Simulation summary

Sr₃Mn₂O₅(OH)₂ (C2) by r2SCAN+rVV10 => formation energy -2.4 eV atom⁻¹
ScFe₂ (Imma) by r2SCAN meta-GGA => formation energy 0.0 eV atom⁻¹